Simulation summary

LDA predicts that a two-dimensional crystal of MgAl₂Se₄ (R3̄m, no. 166) (2 ML) has an electron affinity of 3.88 eV.
r2SCAN+SOC predicts that the (100) surface of In2AlAs2Sb (I-4m2) (4.3 Å film) has an electron affinity of 3.59 eV.
N12-SX predicts that neutral antisite selenium on the sulfur sublattice (site 3 of 9) in a sheet of HfSn₄S₉Se (periodic cell with 30 atoms) has an electron affinity of 5.26 eV.
HSEsol+SOC gives a (112̄0)-cut slab of MgCuAs (~8 Å thick, indexed on the ordered crystal's axes, outermost Mg replaced by Cd) an electron affinity of 4.27 eV.
r²SCAN predicts that the (010) surface of BiTaO4 (Cm) (3.9 Å film) has an electron affinity of 3.26 eV.
rev-vdW-DF2 predicts that the (0001) surface of Li₃As (lithium arsenide) (P6₃/mmc, no. 194) (15.6 Å thin film) has an electron affinity of 2.21 eV.
optB86b-vdW gives a (112̄0)-cut slab of HfTe (around 7 Å in thickness) an electron affinity of 3.78 eV.
PBEsol+D3(BJ) predicts that the MgCd₄Se₂Te₃ (010) surface (Cm, no. 8) (8.9 Å thin film) has an electron affinity of 3.78 eV.
MS-PBEl predicts that the (110) surface of Sc2InAlN4 (P4mm) (11.1 Å film) has an electron affinity of 2.67 eV.
r²SCAN gives the (001) surface of KSbF₆ (potassium hexafluoroantimonate) (Fm3̄m, no. 225) (4.5 Å thin film) an electron affinity of 3.57 eV.
LDA gives the CsLiPbSe₂ (110) surface (C2/m, no. 12) (8.6 Å thin film) an electron affinity of 1.95 eV.
HSE06 predicts that the CsVSSe₂ (010) surface (P1̄, no. 2) (13.1 Å thin film) has an electron affinity of 2.56 eV.
PBEsol gives the (001) surface of GdS₂ (gadolinium disulfide) (P2₁/c, no. 14) (7.8 Å thin film) an electron affinity of 4.43 eV.
r2SCAN+D4 predicts that the BiAlO₃ (001) surface (Pcca, no. 54) (19.6 Å thin film) has an electron affinity of 3.65 eV.
MS0 gives the Cu₂SiS₃ (100) surface (Imm2, no. 44) (10.9 Å thin film) an electron affinity of 4.32 eV.
LDA gives a two-dimensional crystal of HfSSe (C2/c, no. 15) (2 ML) an electron affinity of 5.36 eV.